DFT results

We ran DFT (LDA) on Si5C [I-4m2] and found that its average DOS within approximately ±0.2 eV of the Fermi level is 0.053 states/eV per atom.

When PtSi [C2/m] is calculated with hybrid DFT (HSE06), the average DOS within approximately ±0.2 eV of the Fermi level is 0.244 states/eV per atom and the average Fermi velocity is 12.58 10⁵ m/s.

We ran DFT-PBEsol on Rh2ZnIn [P4/mmm] (+2% biaxial strain in the (110) plane) and found that its average DOS within approximately ±0.2 eV of the Fermi level is 0.337 states/eV per atom, its average Fermi velocity is 5.912 10⁵ m/s, its ΔE vs. the undeformed cell is 11.45 meV per atom and its mean in-plane stress σ∥ (positive = tensile) is 5.959 GPa.

We ran DFT-PBEsol on Pt5Pd [Cmmm] (+4.5% shear strain between [001] and [100]) and found that its average DOS within approximately ±0.2 eV of the Fermi level is 1.716 states/eV per atom, its ΔE vs. the undeformed cell is 7.818 meV per atom and its shear stress component is 3.878 GPa.

When SrLaCuGa [F-43m] is calculated with DFT-PBEsol, the average DOS within approximately ±0.2 eV of the Fermi level is 0.687 states/eV per atom, the average Fermi velocity is 4.482 10⁵ m/s, the G_VRH is 23.43 GPa, the Young's modulus E in the Hill approximation is 60.32 GPa, the c11 is 71.21 GPa and the c12 is 35.16 GPa.

When BaLaPd2P2 [P-3m1] is calculated with hybrid DFT (HSE06), the average DOS within approximately ±0.2 eV of the Fermi level is 0.210 states/eV per atom.

When NbCo5 [P-62m] is calculated with DFT (r2SCAN), the average DOS within approximately ±0.2 eV of the Fermi level is 0.978 states/eV per atom, the degree of spin polarisation around EF is -42.05 % and the highest spin moment of any atom is 1.514 μ_B.

We ran DFT-PBEsol on Ba2SrInC [P4/mmm] and found that its average DOS within approximately ±0.2 eV of the Fermi level is 1.573 states/eV per atom, its intraband plasma frequency ωp (isotropic average) is 4.100 eV, its basal-plane Drude plasma energy ħω_p is 4.389 eV, its free-carrier plasma energy in the c direction is 3.450 eV, its directionally averaged resistivity–mean free path product is 12.06 10⁻¹⁶ Ω m² and its in-plane ρλ product is 11.67 10⁻¹⁶ Ω m².

We ran DFT (LDA) on Ca3AlO [Pm-3m] and found that its average DOS within approximately ±0.2 eV of the Fermi level is 0.742 states/eV per atom.

When CuIn2SnBi [P3m1] (on the lattice of AuIn2SnBi) is calculated with MS2, the average DOS within approximately ±0.2 eV of the Fermi level is 0.504 states/eV per atom.

When tetragonal molybdenum dioxide (+3.6% shear strain between [110] and [001]) is calculated with PBEsol+SOC, the average DOS within approximately ±0.2 eV of the Fermi level is 0.464 states/eV per atom, the highest spin moment of any atom is 1.714 μ_B and the maximum absolute local orbital moment is 0.080 μ_B.

We ran vdW-DF-C09 on copper(I) phosphide [P6322] and found that its average DOS within approximately ±0.2 eV of the Fermi level is 0.409 states/eV per atom.

We ran MS2 on MoFe2Al [Fm-3m] (remark: not the ground state) and found that its average DOS within approximately ±0.2 eV of the Fermi level is 0.868 states/eV per atom, its average Fermi velocity is 1.772 10⁵ m/s, its degree of spin polarisation around EF is 89.76 % and its highest spin moment of any atom is 0.548 μ_B.

When ZrCuGeSi [P4/nmm] is calculated with MS-B86bl, the average DOS within approximately ±0.2 eV of the Fermi level is 0.405 states/eV per atom.

We ran LDA (VWN) on CaAl2La [Fm-3m] and found that its average DOS within approximately ±0.2 eV of the Fermi level is 0.776 states/eV per atom and its average Fermi velocity is 4.465 10⁵ m/s.

When PdAgO2 [R-3m] is calculated with DFT (LDA), the average DOS within approximately ±0.2 eV of the Fermi level is 0.697 states/eV per atom and the average Fermi velocity is 2.636 10⁵ m/s.

When HfTaB4 [Immm] is calculated with hybrid DFT (HSE06), the average DOS within approximately ±0.2 eV of the Fermi level is 0.197 states/eV per atom.

When niobium disilicide [Cmcm] (+2.4% biaxial strain in the (001) plane) is calculated with hybrid DFT (HSE06), the average DOS within approximately ±0.2 eV of the Fermi level is 0.324 states/eV per atom, the ΔE vs. the undeformed cell is 15.32 meV per atom and the mean in-plane stress σ∥ (positive = tensile) is 6.436 GPa.

We ran LDA (VWN) on LuCuSi [P63mc] (+1% biaxial strain in the (0001) plane) and found that its average DOS within approximately ±0.2 eV of the Fermi level is 0.189 states/eV per atom.

When ordered In0.5Ga0.5P0.5Sb0.5 [P3m1] (on the lattice of InGaAsSb) is calculated with hybrid DFT (HSE06), the average DOS within approximately ±0.2 eV of the Fermi level is 0.064 states/eV per atom.

When ZrCd2 [Fddd] is calculated with DFT (LDA), the average DOS within approximately ±0.2 eV of the Fermi level is 0.784 states/eV per atom.

When Sr3Ga4 [Immm] is calculated with r2SCAN+SOC, the average DOS within approximately ±0.2 eV of the Fermi level is 0.608 states/eV per atom.

When ordered Hf0.5Zr0.5As0.5P0.5 [P-6m2] is calculated with rSCAN, the average DOS within approximately ±0.2 eV of the Fermi level is 0.259 states/eV per atom.

When IrCuZnAl [I-4m2] is calculated with DFT (r2SCAN), the average DOS within approximately ±0.2 eV of the Fermi level is 0.304 states/eV per atom and the average Fermi velocity is 7.609 10⁵ m/s.

We ran r2SCAN+rVV10 on W2MoGeC4 [P3m1] (+0.5% biaxial strain in the (11-20) plane) and found that its average DOS within approximately ±0.2 eV of the Fermi level is 0.470 states/eV per atom, its ΔE vs. the undeformed cell is 0.652 meV per atom and its mean in-plane stress σ∥ (positive = tensile) is 1.777 GPa.

We ran OFR2 on HfInZn [P4/nmm] and found that its average DOS within approximately ±0.2 eV of the Fermi level is 0.549 states/eV per atom.

When HfV4W [F-43m] is calculated with DFT-PBEsol, the average DOS within approximately ±0.2 eV of the Fermi level is 1.534 states/eV per atom, the G_VRH is 33.82 GPa, the Young's modulus E in the Hill approximation is 96.13 GPa, the c11 is 249.2 GPa, the c12 is 180.0 GPa and the c44 is 33.32 GPa.

We ran DFT-PBEsol on SrCuO2 [Cmcm] (+3.6% shear strain between [010] and [001]) and found that its average DOS within approximately ±0.2 eV of the Fermi level is 0.169 states/eV per atom, its ΔE vs. the undeformed cell is 4.196 meV per atom and its shear stress component is 2.660 GPa.

We ran r2SCAN+rVV10 on ScCo4Zn [F-43m] (+3% uniaxial strain along [111]) and found that its average DOS within approximately ±0.2 eV of the Fermi level is 0.914 states/eV per atom, its degree of spin polarisation around EF is -51.94 %, its highest spin moment of any atom is 1.759 μ_B, its ΔE vs. the undeformed cell is 4.912 meV per atom and its axial stress under uniaxial loading (tensile positive) is 4.412 GPa.

When Cu3Sn [I4/mmm] (on the lattice of Cu3Ge) is calculated with r2SCAN+SOC, the average DOS within approximately ±0.2 eV of the Fermi level is 0.193 states/eV per atom and the average Fermi velocity is 11.22 10⁵ m/s.

When NiAl2 [Fm-3m] is calculated with WC, the average DOS within approximately ±0.2 eV of the Fermi level is 0.432 states/eV per atom and the average Fermi velocity is 8.926 10⁵ m/s.

When Au2AgAl [Cmmm] (on the lattice of Au2AgZn) is calculated with DFT (LDA), the average DOS within approximately ±0.2 eV of the Fermi level is 0.298 states/eV per atom and the average Fermi velocity is 9.252 10⁵ m/s.